DFT results

1. amorphous InGaZnO4 (cooled at 270 K/ps), O atom (bonded to 1 In, 1 Ga and 2 Zn; 3.86 Å from the defect) at interstitial H (charge -1; as H on metal; nearest metals Ga at 1.6 Å, Ga at 2.0 Å, In at 2.6 Å, Zn at 3.5 Å and Zn at 3.5 Å): LAK on r²SCAN geometries (remark: such values missed their lab check; a learned potential made the glass; usually not the lowest form at this charge) ¹⁷O quadrupole coupling constant (C_Q) 2.31 MHz